DFT results

Within DFT (r2SCAN), Li3Mg2Hf2B2 [P-6m2] is found to have a volume of 18 Å^3/atom. tetragonal Sr<sub>2</sub>CrMoO<sub>6</sub> [I4/mmm] was studied in DFT (r2SCAN), where its ρ equals 5.82 g/cm3, its energy relative to competing phases equals 7 meV/atom, its cohesive energy of the solid equals 5.74 eV/atom and its DOS at the Fermi level equals 0.20 per eV per atom. Within r2SCAN+rVV10, tetragonal CsMnTe<sub>2</sub> [I-4m2] is found to have a current spin polarization along the optimal direction of 0.0 %, a largest altermagnetic splitting between spin-up and spin-down bands of 0.00 eV and an average AM spin splitting of 0.000 eV. monoclinic HgAu<sub>2</sub>SnTe<sub>4</sub> [Pc] was studied in hybrid DFT (HSE06), where its theoretical bandgap energy equals 1.4 eV.